oxidation of SiH2(OH)–Ge(GeH3)3 (SiGe model cluster) at the Si–Ge bond by CH3COOOH(aq), stepwise oxidative pathway, 1 M etchant, 3 added explicit waters by ωB97M-V/C-PCM//B3LYP-D4 (remark: this method missed its lab check) -> relative Gibbs energy of the pre-reactive complex (25 °C, separated reactants as zero) 29.9 kJ/mol, free-energy difference at 25 °C (first intermediate, an adduct, minus separated reactants) 90.6 kJ/mol, Gibbs free energy of the second intermediate (adduct) relative to the separated reactants at 25 °C 46.7 kJ/mol, Gibbs energy of the third transition state relative to the separated reactants (Si-O forms, Ge-O forms, Si-Ge breaks and O-O breaks, 25 °C) 88.9 kJ/mol, relative free energy of the product complex (PC) at 25 °C, with the sum of the isolated reactants set to zero -420.4 kJ/mol
Ti-O bond breaking by H3PO4(aq) in TiO2 modeled as a TiF3-OTi(OH)3 cluster, 3 additional explicit waters, etchant concentration 1 mol/L, via initial coordination of the entering group to the metal by ωB97M-V/SMD//B3LYP-D4 (remark: this method missed its lab check; includes the metal's uptake of water; the metal may hold too few waters; forms with a further bridge, which can be much lower, were left out) -> relative Gibbs energy of the pre-reactive complex (25 °C, separated reactants as zero) -8.3 kJ/mol, free energy of TS1 (Ti–O formation with H transfer) relative to the isolated reactants at 25 °C 4.0 kJ/mol, ΔG for forming the first intermediate, with the bond unbroken and a new non-water ligand on the metal, from the separate reactants at 25 °C -30.0 kJ/mol, free energy of the hydrogen-transfer transition state TS2 with respect to the isolated reactants at 25 °C -17.0 kJ/mol, Gibbs free energy of the second intermediate (bond intact, new non-water ligand on the metal) relative to the separated reactants at 25 °C -23.0 kJ/mol, relative Gibbs energy of TS3 (Ti-O scission, 25 °C, separated reactants = 0) 7.2 kJ/mol
Si-O bond breaking by HF + H3O⁺ (aqueous, SiO_xN_y cluster model Si(NH2)(OH)2-OSiH3), 3 additional explicit water molecules, 1 M preassociated etchant, associative pathway by LC-ωPBE-D3(BJ)/SMD//B3LYP-D4 (remark: this method missed its lab check) -> relative Gibbs energy of the pre-reactive complex (25 °C, separated reactants as zero) -21.0 kJ/mol, free energy of the Si–F bond-forming transition state TS1 relative to the isolated reactants at 25 °C -2.4 kJ/mol, Gibbs free energy of the intermediate (adduct) relative to the separated reactants at 25 °C -55.5 kJ/mol, Gibbs free energy of TS2 (Si–O bond cleavage with H transfer) relative to the separated reactants at 25 °C -4.4 kJ/mol, relative free energy of the product complex (PC) at 25 °C, with the sum of the isolated reactants set to zero -31.4 kJ/mol
aqueous reaction of HCl with [Ga(OH)3-NH2]⁻, a cluster representing GaN in base, to break the Ga-N bond, via initial addition of the incoming ligand to the metal, 1 M etchant as a preformed complex, 3 added explicit waters by LC-ωPBE-D3(BJ)/SMD//B3LYP-D4 (remark: this method missed its lab check; includes the metal's uptake of water; the metal may hold too few waters) -> relative Gibbs energy of the pre-reactive complex (25 °C, separated reactants as zero) -106.9 kJ/mol, free energy of the Ga–Cl bond-forming transition state TS1 relative to the isolated reactants at 25 °C -98.0 kJ/mol, ΔG(separated reactants → intermediate) at 25 °C, with the bond still intact and a new ligand other than water on the metal -103.0 kJ/mol, Gibbs energy of the Ga–N cleavage transition state (TS2) at 25 °C measured from the reactants at infinite separation -70.4 kJ/mol, relative free energy of the product complex (PC) at 25 °C, with the sum of the isolated reactants set to zero -88.7 kJ/mol
the aqueous cleavage of the Si-Si bond of SiH3-SiH3 (a cluster model of silicon) by F⁻, 3 further explicit waters, etchant at 1 mol/L, associative path by r2SCAN-D4/SMD//B3LYP-D4 (remark: this method missed its lab check) -> relative Gibbs energy of the pre-reactive complex (25 °C, separated reactants as zero) 29.3 kJ/mol, free energy of the Si–F bond-forming transition state TS1 relative to the isolated reactants at 25 °C 58.1 kJ/mol, free-energy difference at 25 °C (first intermediate, an adduct, minus separated reactants) 56.8 kJ/mol, ΔG(IM2) relative to isolated reactants (bond cleaved, new group on central atom, T = 25 °C) 93.9 kJ/mol, G(Int3) − G(separated reactants) at 25 °C (Int3: bond cleaved, new group on the centre) 80.1 kJ/mol, ΔG(isolated reactants → H-transfer TS4) at 25 °C 82.5 kJ/mol
acid-hydrolytic rupture of the Si–N linkage of Si(OH)3-NH2 (a molecular model of silicon nitride) by H3O⁺ in aqueous media, no further explicit waters, etchant at 1 mol/L, associative path by PBE0-D3(BJ)/SMD//B3LYP-D4 (remark: this method missed its lab check; with so few waters the separated reactants lie too high, so the etchant seems too reactive) -> relative Gibbs energy of the pre-reactive complex (25 °C, separated reactants as zero) -73.8 kJ/mol, free energy of the Si–O bond-forming transition state TS1 relative to the isolated reactants at 25 °C -64.9 kJ/mol, Gibbs free energy of the intermediate (adduct) relative to the separated reactants at 25 °C -66.0 kJ/mol, Gibbs free energy of TS2 (Si–N bond cleavage with H transfer) relative to the separated reactants at 25 °C 3.7 kJ/mol, relative free energy of the product complex (PC) at 25 °C, with the sum of the isolated reactants set to zero -139.2 kJ/mol
aqueous-phase Si–N bond cleavage by H2O in the silicon nitride model cluster Si(OH)3-NH2, no further explicit waters, etchant at 1 mol/L, associative path by ωB97M-V/SMD//B3LYP-D4 (remark: this method missed its lab check) -> relative Gibbs energy of the pre-reactive complex (25 °C, separated reactants as zero) 7.2 kJ/mol, free energy of TS1 (Si–O formation with H transfer) relative to the isolated reactants at 25 °C 90.2 kJ/mol, Gibbs free energy of the intermediate (adduct) relative to the separated reactants at 25 °C -11.9 kJ/mol, Gibbs energy of the Si–N cleavage transition state (TS2) at 25 °C measured from the reactants at infinite separation -2.3 kJ/mol, relative free energy of the product complex (PC) at 25 °C, with the sum of the isolated reactants set to zero -39.4 kJ/mol
HF attack in aqueous solution that breaks the Si–Si bond of SiH(OH)-Si on a (100)-type edge of a ten-atom silicon cage passivated with hydrogen, 3 added explicit waters, c(etchant) = 1 mol/L, along the associative path by ωB97M-V/C-PCM//B3LYP-D4 (remark: this method missed its lab check) -> relative Gibbs energy of the pre-reactive complex (25 °C, separated reactants as zero) 21.3 kJ/mol, free-energy difference at 25 °C (first intermediate, an adduct, minus separated reactants) 67.1 kJ/mol, ΔG_TS2 (Si-Si breaking, T = 25 °C, relative to the free reactants) 80.0 kJ/mol, ΔG(IM2) relative to isolated reactants (bond cleaved, new group on central atom, T = 25 °C) 70.1 kJ/mol, G_rel of the 3rd TS (2 H transfers, T = 25 °C, separated reactants as reference) 69.5 kJ/mol, relative free energy of the product complex (PC) at 25 °C, with the sum of the isolated reactants set to zero -68.3 kJ/mol
oxidation of SiH3–GeH3 (SiGe model cluster) at the Si–Ge bond by CH3COOOH(aq), +3 explicit H2O, 1 M etchant, 1-step oxidation by LC-ωPBE-D3(BJ)/SMD//B3LYP-D4 (remark: this method missed its lab check) -> relative Gibbs energy of the pre-reactive complex (25 °C, separated reactants as zero) 22.2 kJ/mol, Gibbs energy of the transition state relative to the separated reactants (Si-O forms, Ge-O forms, Si-Ge breaks, O-O breaks and H transfer, 25 °C) 133.1 kJ/mol, relative free energy of the product complex (PC) at 25 °C, with the sum of the isolated reactants set to zero -408.5 kJ/mol
the aqueous cleavage of the Si-O bond of Si(OSi(OH)3)F2-OSi(OH)3 (a cluster model of SiO2) by HF with H3O⁺, 3 further explicit waters, etchant at 1 mol/L, its parts already together, associative path by r2SCAN-D4/SMD//B3LYP-D4 (remark: this method missed its lab check) -> relative Gibbs energy of the pre-reactive complex (25 °C, separated reactants as zero) 12.0 kJ/mol, free energy of TS1 (Si–F formation with H transfer) relative to the isolated reactants at 25 °C 42.8 kJ/mol, free-energy difference at 25 °C (first intermediate, an adduct, minus separated reactants) 22.1 kJ/mol, Gibbs free energy of the second intermediate (adduct) relative to the separated reactants at 25 °C 37.4 kJ/mol, relative free energy of the product complex (PC) at 25 °C, with the sum of the isolated reactants set to zero 20.4 kJ/mol
aqueous-phase rupture of the Si–O linkage in Si(OH)3-OGe(OH)3, a cluster mimicking the oxide on SiGe, by HF in the presence of H3O⁺, 3 additional explicit water molecules, 1 M preassociated etchant, associative pathway by LC-ωPBE-D3(BJ)/SMD//B3LYP-D4 (remark: this method missed its lab check) -> relative Gibbs energy of the pre-reactive complex (25 °C, separated reactants as zero) 16.8 kJ/mol, free energy of TS1 (Si–F formation with H transfer) relative to the isolated reactants at 25 °C 60.9 kJ/mol, free-energy difference at 25 °C (first intermediate, an adduct, minus separated reactants) 30.6 kJ/mol, Gibbs free energy of the second intermediate (adduct) relative to the separated reactants at 25 °C 21.7 kJ/mol, relative Gibbs energy of TS3 (Si-O scission, 25 °C, separated reactants = 0) 36.6 kJ/mol, relative free energy of the product complex (PC) at 25 °C, with the sum of the isolated reactants set to zero 11.0 kJ/mol
cleavage of the B–O bond in the borosilicate glass model cluster B(OH)F–OSi(OH)3 by aqueous F⁻, 3 added explicit waters, c(etchant) = 1 mol/L, along the associative path by ωB97M-V/SMD//B3LYP-D4 (remark: this method missed its lab check) -> relative Gibbs energy of the pre-reactive complex (25 °C, separated reactants as zero) -5.9 kJ/mol, free energy of the B–F bond-forming transition state TS1 relative to the isolated reactants at 25 °C 10.8 kJ/mol, Gibbs free energy of the intermediate (adduct) relative to the separated reactants at 25 °C -34.7 kJ/mol, relative free energy of the product complex (PC) at 25 °C, with the sum of the isolated reactants set to zero -24.8 kJ/mol
the aqueous cleavage of the Si-N bond of SiF3-NHSiH3 (a cluster model of silicon nitride) by water (helped by NH3), 3 further explicit waters, etchant at 1 mol/L, associative path by PBE0-D3(BJ)/SMD//B3LYP-D4 (remark: this method missed its lab check) -> relative Gibbs energy of the pre-reactive complex (25 °C, separated reactants as zero) 21.1 kJ/mol, free-energy difference at 25 °C (first intermediate, an adduct, minus separated reactants) 7.0 kJ/mol, Gibbs free energy of the second intermediate (adduct) relative to the separated reactants at 25 °C -37.6 kJ/mol, relative Gibbs energy of the third transition state (hydrogen transfer, 25 °C, separated reactants = 0) -9.4 kJ/mol, Gibbs free energy of the third intermediate (adduct) relative to the separated reactants at 25 °C -14.3 kJ/mol, Gibbs free energy of the fourth intermediate (adduct) relative to the separated reactants at 25 °C -9.8 kJ/mol
oxidation in water of the germanium–hydrogen bond of Ge(GeH3)F2-H, a cluster representing germanium, by H2O2, stepwise oxidative pathway, 1 M etchant, 3 added explicit waters by ωB97M-V/C-PCM//B3LYP-D4 (remark: this method missed its lab check) -> relative Gibbs energy of the pre-reactive complex (25 °C, separated reactants as zero) 18.0 kJ/mol, Gibbs free energy of the intermediate (adduct) relative to the separated reactants at 25 °C 54.9 kJ/mol, relative free energy of the product complex (PC) at 25 °C, with the sum of the isolated reactants set to zero -357.7 kJ/mol
Ge-H oxidation of GeH(GeH3)(OH)-H (Ge cluster model) by CH3COOOH(aq), +3 explicit H2O, 1 M etchant, 1-step oxidation by ωB97M-V/SMD//B3LYP-D4 (remark: this method missed its lab check) -> relative Gibbs energy of the pre-reactive complex (25 °C, separated reactants as zero) 18.2 kJ/mol, relative free energy of the product complex (PC) at 25 °C, with the sum of the isolated reactants set to zero -364.6 kJ/mol
aqueous cleavage of the Si-H bond of Si(OSiH3)3-H (a cluster model of silicon's native oxide) by HF with H3O⁺, 3 additional explicit water molecules, 1 M preassociated etchant, associative pathway by ωB97M-V/SMD//B3LYP-D4 (remark: this method missed its lab check) -> relative Gibbs energy of the pre-reactive complex (25 °C, separated reactants as zero) 41.8 kJ/mol, ΔG‡(TS1) relative to separated reactants (Si–F formation + 2 H transfers, 25 °C) 74.1 kJ/mol, Gibbs free energy of the intermediate (adduct) relative to the separated reactants at 25 °C 65.7 kJ/mol, ΔG(TS2, Si–H cleavage + H transfer) vs. separated reactants at 25 °C 97.3 kJ/mol, relative free energy of the product complex (PC) at 25 °C, with the sum of the isolated reactants set to zero -73.6 kJ/mol
breaking of the Si–N linkage by the OH⁻ ion in water for hydrogen-rich nitride or polysilazane modeled as the SiH3-NHSiH3 cluster, 3 added explicit waters, c(etchant) = 1 mol/L, along the associative path by PBE0-D3(BJ)/SMD//B3LYP-D4 (remark: this method missed its lab check) -> relative Gibbs energy of the pre-reactive complex (25 °C, separated reactants as zero) 29.5 kJ/mol, free energy of the Si–O bond-forming transition state TS1 relative to the isolated reactants at 25 °C 45.4 kJ/mol, Gibbs free energy of the intermediate (adduct) relative to the separated reactants at 25 °C 20.0 kJ/mol, Gibbs free energy of TS2 (Si–N bond cleavage with H transfer) relative to the separated reactants at 25 °C 35.9 kJ/mol, relative free energy of the product complex (PC) at 25 °C, with the sum of the isolated reactants set to zero -28.9 kJ/mol
Si-Ge bond-breaking step in wet etching of SiGe (modeled by the SiH2(OH)-Ge(SiH3)3 cluster) by liquid water, 3 additional explicit water molecules, pure water, associative mechanism by r2SCAN-D4/SMD//B3LYP-D4 (remark: this method missed its lab check) -> relative Gibbs energy of the pre-reactive complex (25 °C, separated reactants as zero) 11.3 kJ/mol, free-energy difference at 25 °C (first intermediate, an adduct, minus separated reactants) 45.0 kJ/mol, Gibbs free energy of TS2 (Si–Ge bond cleavage with H transfer) relative to the separated reactants at 25 °C 49.6 kJ/mol, ΔG(IM2) relative to isolated reactants (bond cleaved, new group on central atom, T = 25 °C) 25.4 kJ/mol, relative Gibbs energy of the third transition state (hydrogen transfer, 25 °C, separated reactants = 0) 26.9 kJ/mol, relative free energy of the product complex (PC) at 25 °C, with the sum of the isolated reactants set to zero -54.9 kJ/mol
Si-Si bond cleavage by aqueous HF in the Si(SiH3)(SnH3)(OH)-SiH3 cluster model of SiGeSn, 3 added explicit waters, c(etchant) = 1 mol/L, along the associative path by ωB97M-V/C-PCM//B3LYP-D4 (remark: this method missed its lab check) -> relative Gibbs energy of the pre-reactive complex (25 °C, separated reactants as zero) 27.4 kJ/mol, ΔG‡(TS1) relative to separated reactants (Si–F formation + 2 H transfers, 25 °C) 65.0 kJ/mol, Gibbs free energy of the intermediate (adduct) relative to the separated reactants at 25 °C 52.3 kJ/mol, relative free energy of the product complex (PC) at 25 °C, with the sum of the isolated reactants set to zero -78.8 kJ/mol
H3PO4-assisted aqueous-phase reaction GeH2(GeH3)-GeH3 + H2O (Ge–Ge cleavage, Ge cluster model), 3 additional explicit water molecules, 1 M etchant, direct pathway without adduct formation by LC-ωPBE-D3(BJ)/SMD//B3LYP-D4 (remark: this method missed its lab check) -> relative Gibbs energy of the pre-reactive complex (25 °C, separated reactants as zero) 23.1 kJ/mol, G(TS1) − G(separated reactants) for Ge-O formation and Ge-Ge cleavage at 25 °C 190.3 kJ/mol, Gibbs free energy change from the separated reactants to the bond-cleaved intermediate bearing a new group on the central atom at 25 °C 171.0 kJ/mol, relative free energy of the product complex (PC) at 25 °C, with the sum of the isolated reactants set to zero 43.8 kJ/mol
the aqueous cleavage of the Si-O bond of SiF3-OB(OH)3⁻ (a cluster model of borosilicate glass) by F⁻, 3 further explicit waters, etchant at 1 mol/L, associative path by ωB97M-V/C-PCM//B3LYP-D4 (remark: this method missed its lab check; continuum solvation is poor at so high a charge) -> relative Gibbs energy of the pre-reactive complex (25 °C, separated reactants as zero) 33.6 kJ/mol, free energy of the Si–F bond-forming transition state TS1 relative to the isolated reactants at 25 °C 43.4 kJ/mol, free-energy difference at 25 °C (first intermediate, an adduct, minus separated reactants) -7.3 kJ/mol, G(TS2) − ΣG(isolated reactants) for the Si–O bond-forming step at 25 °C 26.1 kJ/mol, Gibbs free energy of the second intermediate (adduct) relative to the separated reactants at 25 °C 12.2 kJ/mol, G_rel of the 3rd TS (2 H transfers, T = 25 °C, separated reactants as reference) 44.7 kJ/mol
the aqueous cleavage of the Si-O bond of SiH-O at a corner of the cage Si4O6, whose other corners bear H (a cluster model of hydrogen silsesquioxane) by acid hydrolysis with H3O⁺, 3 further explicit waters, etchant at 1 mol/L, associative path by PBE0-D3(BJ)/SMD//B3LYP-D4 (remark: this method missed its lab check; probably too high, as the hydronium must stay beside the bond) -> relative Gibbs energy of the pre-reactive complex (25 °C, separated reactants as zero) 31.1 kJ/mol, free energy of the Si–O bond-forming transition state TS1 relative to the isolated reactants at 25 °C 64.0 kJ/mol, Gibbs free energy of the intermediate (adduct) relative to the separated reactants at 25 °C 56.1 kJ/mol, Gibbs free energy of TS2 (Si–O bond cleavage with 2 H transfers) relative to the separated reactants at 25 °C 57.6 kJ/mol, relative free energy of the product complex (PC) at 25 °C, with the sum of the isolated reactants set to zero -29.9 kJ/mol
the aqueous cleavage of the Si-C bond of Si(CH3)2(OH)-CH3 (a cluster model of a low-k organosilicate) by HF, 3 further explicit waters, etchant at 1 mol/L, dissociative path by r2SCAN-D4/SMD//B3LYP-D4 (remark: this method missed its lab check) -> relative Gibbs energy of the pre-reactive complex (25 °C, separated reactants as zero) 17.6 kJ/mol, Gibbs energy of the first transition state relative to the separated reactants (Si-C breaks and H transfer, 25 °C) 143.1 kJ/mol, free energy of the bond-cleaved intermediate (no replacement group bound) with respect to the isolated reactants at 25 °C 107.2 kJ/mol, G(TS2) − ΣG(isolated reactants) for the Si–F bond-forming step at 25 °C 131.8 kJ/mol, relative free energy of the product complex (PC) at 25 °C, with the sum of the isolated reactants set to zero -103.0 kJ/mol
Ga-P bond oxidation in an aqueous medium with Br2 as the oxidizing agent (GaP represented by a GaCl2(H2O)-PH2 cluster), stepwise oxidative pathway, 1 M etchant, 3 added explicit waters by LC-ωPBE-D3(BJ)/SMD//B3LYP-D4 (remark: this method missed its lab check; includes the metal's uptake of water; the metal may hold too few waters) -> relative Gibbs energy of the pre-reactive complex (25 °C, separated reactants as zero) -3.2 kJ/mol, Gibbs energy of the first transition state relative to the separated reactants (P-Br forms and Br-Br breaks, 25 °C) 34.9 kJ/mol, Gibbs energy of the intermediate relative to the separated reactants (with the bond whole and no new group other than water on the metal after the oxidant has split, 25 °C) -158.0 kJ/mol, relative free energy of the product complex (PC) at 25 °C, with the sum of the isolated reactants set to zero -257.1 kJ/mol